formula & space group & case & method & remark & calculated energy gap [eV] & experiment \\
\hline
digallium triselenide & C2/m & free-standing 2D crystal, layer count 1 & HSE06+D3(BJ) & - & 2.09 & bulk Ga2Se3 (β, Cc): band gap 1.96 eV (300 K, indirect, electroabsorption) \\
TaNbPt2Si2 & Pmn21 & - & HSE06 & - & 0.00 & - \\
titanium tantalum germanide (TiTa$_5$Ge$_3$) & R3 & - & HSE06 & - & 0.00 & - \\
intermetallic Co$_2$Pt$_3$Cu & P4/mmm & - & r2SCAN & - & 0.00 & - \\
CaAl2Si2-type BaMg$_2$As$_2$ & - & (11$\bar{2}$0) facet, 13.4-Å-thick slab & r2SCAN & - & 1.73 & - \\
LiPrGe & P-62m & - & HSEsol & - & 0.25 & - \\
intermetallic Ni$_2$RhAl$_4$ & I4/mmm & - & r2SCAN & - & 0.00 & - \\
SnWMoSe3S3 & Cm & - & r2SCAN+rVV10 & - & 0.15 & - \\
TiVC & R3m & - & v2-sregTM & - & 0.00 & - \\
Ga$_6$PSb$_3$As$_2$ & C2 & - & LDA & doubtful: the result may owe much to the strain of another method's geometry & 0.00 & - \\
intermetallic IrNi$_3$CuAl$_5$ & P4mm & (1 1 0) facet, 6.2-Å-thick slab & HISS & - & 0.00 & - \\
strontium iridium nickel antimonide (SrIrNiSb$_2$) & P4/nmm & (1 0 0) facet, 6.8-Å-thick slab & HSE06 & - & 0.00 & - \\
ordered Rb$_{0.5}$Li$_{0.5}$Cl & P4/nmm & (1 0 0) facet, 4.7-Å-thick slab & v2-sregTM & - & 5.28 & - \\
intermetallic PdAgZn$_2$ & Fm$\bar{3}$m & - & LDA & - & 0.00 & - \\
Rh2Ni & P-3m1 & (10-10) surface, 9.1 Å film & PBEsol & - & 0.00 & - \\
Ti$_2$Si$_3$C$_5$ & Cm & - & HSE06 & - & 2.02 & - \\
MgPd2 & Pnma & (010) surface, 8.2 Å film & LDA & - & 0.00 & - \\
intermetallic Pt$_3$Al$_2$ & P6$_3$/mmc & - & HSE12 & - & 0.00 & - \\
Pd2Ni3 & R-3m & (10-11) surface, 6.8 Å film & r2SCAN+rVV10 & - & 0.00 & - \\
Ni$_5$GeAs$_2$ & - & (001)-oriented film, ~11 Å thick, indexed on the ordered crystal's axes, outermost As replaced by Sb & OFR2 & - & 0.00 & - \\
Y2NiZn & P4/mmm & - & HSE06 & - & 0.00 & - \\
Hf$_3$VS$_4$Se$_4$ & Pm & - & HSE06+D3(BJ) & - & 0.00 & - \\
strontium ruthenium silver phosphide (SrRuAgP) & P4/nmm & (1 0 0) facet, 6.0-Å-thick slab & r2SCAN & - & 0.00 & - \\
intermetallic Ag$_2$CuIn$_4$ & C2/m & (0 0 1) facet, 5.4-Å-thick slab & HSE12s & - & 0.00 & - \\
PtNi2B & Cmcm & (010) surface, 8.3 Å film & r2SCAN & - & 0.00 & - \\
MoAs2 & C2/m & (010) surface, 9.8 Å film & r2SCAN & - & 0.00 & bulk MoAs2 (C2/m): band gap 0 eV (a metal, no gap) \\
molybdenum manganese arsenide (MoMnAs) & F$\bar{4}$3m & - & PBEsol & - & 0.00 & - \\
ordered Mg$_{0.8}$Zn$_{0.2}$In & P4/mmm & (1 0 1) facet, 9.4-Å-thick slab & HISS & - & 0.00 & - \\
zirconium nitride (Zr$_2$N) & I4$_1$/amd & - & HSE06 & - & 0.00 & - \\
HgGeS & - & (11-20) film, about 9 Å thick, with Pb for the outermost Ge & LDA & - & 0.51 & - \\
MgAl2Te4 & C2 & - & HSE06 & - & 3.00 & - \\
RbLiCd3O4 & Cm & (010) surface, 5.5 Å film & HSE06 & - & 2.08 & - \\